{"compound": "GaVO4", "space_group": "Cmcm", "system": "(110) surface, 9.2 Å film", "method": "r2SCAN+rVV10", "surface energy γ [J/m^2]": 2.4}
{"compound": "YNiO3", "space_group": "Pnma", "system": "(001) surface, 10.3 Å film", "method": "CHGNet 0.3.0 (machine-learned potential)", "surface energy γ [J/m^2]": 1.0}
{"compound": "Rb2ZrBr6", "space_group": "Fm-3m, #225", "system": "(111) facet, film thickness 18.4 Å", "method": "LDA", "remark": "doubtful: it includes the strain energy of another functional's geometry", "surface energy γ [J/m^2]": 0.1}
{"compound": "Au6Ag2Ge", "space_group": "Cmmm", "system": "(010) surface, 14.1 Å film", "method": "HISS", "remark": "doubtful: it includes the strain energy of another functional's geometry", "surface energy γ [J/m^2]": 1.0}
{"compound": "CaYIr", "space_group": "F-43m, #216", "system": "(110) facet, film thickness 11.9 Å", "method": "PET-MAD-S 1.6+D3(BJ) (machine-learned potential)", "surface energy γ [J/m^2]": 1.1}
{"compound": "Zr8Au", "space_group": "I4/mmm, #139", "system": "(100) facet, film thickness 9.5 Å", "method": "PBEsol", "surface energy γ [J/m^2]": 1.9}
{"compound": "ZnSnAsSb", "space_group": "Cc, #9", "system": "(010) facet, film thickness 4.3 Å", "method": "r2SCAN", "surface energy γ [J/m^2]": 0.5}
{"compound": "PuCl3", "space_group": "P63/m, #176", "system": "(0001) facet, film thickness 4.2 Å", "method": "LDA+U+SOC", "remark": "doubtful: it includes the strain energy of another functional's geometry", "surface energy γ [J/m^2]": 0.3}
{"compound": "La2Au", "space_group": "Pnma, #62", "system": "(001) facet, film thickness 9.4 Å", "method": "r2SCAN", "surface energy γ [J/m^2]": 0.8}
{"compound": "MnIr2Al4", "space_group": "R-3m", "system": "(0001) surface, 13.4 Å film", "method": "r2SCAN", "surface energy γ [J/m^2]": 1.8}
{"compound": "Fe2Co2Ni", "space_group": "R3m", "system": "(11-20) surface, 7.4 Å film", "method": "MACE-MPA-0 (machine-learned potential)", "surface energy γ [J/m^2]": 2.4}
{"compound": "Mg2Au3Bi", "space_group": "P4/mmm", "system": "(101) surface, 15.8 Å film", "method": "HSE06", "remark": "doubtful: it includes the strain energy of another functional's geometry", "surface energy γ [J/m^2]": 0.9}